DFT results

1. one Ru adatom on the Co(0001) surface biaxially compressed by 1.5%: RPBE shortest distance to an Co atom at the transition state of the lowest-barrier hop 2.31 Å, height above the topmost atom of the clean surface at the saddle point of the lowest-barrier hop 1.85 Å, Bader charge in the transition state (TS) of the easiest hop -0.10 e, Hirshfeld spin moment (absolute value) of the diffusing adatom at the top of the lowest hopping barrier 2.10 Bohr magnetons